First-principles data

Formula, Space group, Functional, Birefringence, Refractive index
Ra2SrBr6, P-6, "r2SCAN, of the electrons alone", 0.012, 1.852
NaPt2Se3, R-3m, "r2SCAN, of the electrons alone, at long wavelengths", 1.058, 3.271
BaAg2Se2, I4_1/amd, "r2SCAN, of the electrons alone, at long wavelengths", 0.061, 2.427
Y2CI2, P-3m1, "r2SCAN, of the electrons alone, at long wavelengths", 0.616, 2.769